Q: What does DFT (r2SCAN) give for Ga<sub>3</sub>PAs<sub>2</sub> (Cc)?
A: The energy difference ΔE with respect to the Cm ordered configuration is -2.574 meV atom⁻¹.

Q: What does AM05 give for WMoN<sub>2</sub> (C2/c) (remark: doubtful: it includes the strain energy of another functional's geometry)?
A: The energy difference ΔE with respect to the Cm ordered configuration is 5.442 meV atom⁻¹.

Q: What does SCAN give for SnGeBi<sub>2</sub>Te<sub>5</sub> (P1) (ordered, space group P1, 56% unlike pairs) (remark: doubtful: it includes the strain energy of another functional's geometry)?
A: The energy difference ΔE with respect to the Cm ordered configuration is 0.558 meV atom⁻¹.

Task: estimate the optB88-vdW result for Pt<sub>3</sub>Se<sub>2</sub>Te<sub>4</sub> (C2/m) (ordered, space group C2/m, 44% unlike pairs) (remark: doubtful: it includes the strain energy of another functional's geometry).
Answer: energy difference ΔE with respect to the Cm ordered configuration -6.169 meV atom⁻¹